With PBE+D3(BJ), we obtain for the (100) surface of GaAl2As3 (space group Imm2) (8.1 Å film) (remark: doubtful: it includes the strain energy of another functional's geometry) a surface energy of 0.89 J/m². With r2SCAN+D3(BJ), we obtain for a sheet of In4TeSeS2 (space group Cm) (3 layers) a cleavage energy of 0.24 J/m². With SevenNet-l3i5 (machine-learned potential), we obtain for AgSbTeSe (space group I-4m2) a volume of 26.4 Å³ per atom. With GGA-PBEsol, we obtain for the (100) surface plane of Si3CGe2 (space group Imm2) (film 7.2 angstroms in thickness) a work function of 4.82 eV. With PET-OMAD-S (machine-learned potential), we obtain for Cs6YSc2As3Se3 (space group P-62m) a highest zone-centre vibration of the computed cell of 261.5 cm⁻¹. Calculations on Zn2CdO3 (space group Cmc2_1) with GGA-PBE yield a lattice constant a of 10.23 Å, a lattice constant b of 5.902 Å, a lattice constant c of 5.425 Å, a density of 5.902 g/cm³, a mean distance to the nearest neighbour of 2.034 Å and a shortest distance between two atoms of 1.996 Å. Calculations on the (001) surface plane of CoNi (space group Fd-3m) (film 6.9 angstroms in thickness) with CHGNet 0.3.0 (machine-learned potential) yield a surface energy of 1.77 J/m². With PET-OMAD-S (machine-learned potential), we obtain for AlGaO3 (space group R3c) a volume of 9.1 Å³ per atom. With PW91, we obtain for Ga2Al2PN3 (space group I-42m) (remark: doubtful: it includes the strain energy of another functional's geometry) an energy of mixing from GaAlP2 and GaAlN2 in the P-4m2 structure of 212.5 meV/atom. With PBE+D3(BJ), we obtain for a two-dimensional structure of Ga4SeS3 (space group Cm) (number of layers: 2) (remark: doubtful) an ionization energy of 5.96 eV. With vdW-DF, we obtain for the (010) surface plane of AlBN2 (space group Pmc2_1) (film 20.1 angstroms in thickness) an electron affinity of 3.06 eV. With LDA (VWN), we obtain for the (0001) surface of hcp Co (space group P63/mmc) (12.1 Å film) (remark: doubtful: it includes the strain energy of another functional's geometry) a surface energy of 2.73 J/m². When Co (β (HCP), P63/mmc) is measured, the mean surface energy is 2.1 J/m². With GGA-PBEsol, we obtain for the (001) surface of Co2Cu3 (space group Immm) (18.4 Å film) a work function of 4.84 eV. With PBE0@PBE, we obtain for the (11-20) surface plane of GeSi3 (space group P3m1) (H-passivated thin film, t = 7.7 Å) an electron affinity of 2.59 eV. Calculations on the (11-20) surface plane of CdZn3S2Se2 (space group P3m1) (film 4.0 angstroms in thickness) with revPBE (remark: doubtful: it includes the strain energy of another functional's geometry) yield a surface energy of 0.19 J/m². With GGA-PBE, we obtain for the (100) surface plane of InCu3O2 (space group P2) (film 13.7 angstroms in thickness) a work function of 4.04 eV. With HSE03, we obtain for HfZrTiGeO8 (space group Pmmm) (remark: doubtful: it includes the strain energy of another functional's geometry) an energy of mixing from Hf2TiGeO8 and Zr2TiGeO8 in the Pmmm structure of 0.073 meV/atom. Calculations on a neutral missing As atom (site 6 of 6) in GaAl5As6 (space group P3m1) (36-atom supercell, referenced to the pure elements) with GGA-PBEsol yield a formation energy of 3.69 eV. Calculations on Ti (titanium) (space group Cmmm) (with +3% equibiaxial strain applied parallel to (10-10)) with GGA-PBE yield a density of states within about 0.4 eV of the Fermi level of 1.220 states/eV per atom. Calculations on SnSi3 (space group C2/m) with r²SCAN yield a volume of 23.3 Å³ per atom. Calculations on TiNb2MoN4 (space group P-3m1) with r²SCAN yield a density of states within about 0.4 eV of the Fermi level of 0.362 states/eV per atom. Calculations on the (10-10) surface of SnPb2SeTe2 (space group P-3m1) (7.7 Å film) with HSE yield an ionization energy of 5.09 eV. With GGA-PBEsol, we obtain for α-bismuth oxide a calculated band gap of 2.13 eV. Experimentally, it has a band gap of 2.8 eV (α, monoclinic). With rev-vdW-DF2, we obtain for substitutional Br on the Se site (next to 3 Pt) in HfPtSe4 (space group P-3m1) (1 of 16 replaced) a lattice constant a of 3.735 Å, a lattice constant c of 11.56 Å, a mean distance from the doped site to its 3 nearest neighbours of 2.651 Å and a change in volume per atom of 0.380 %.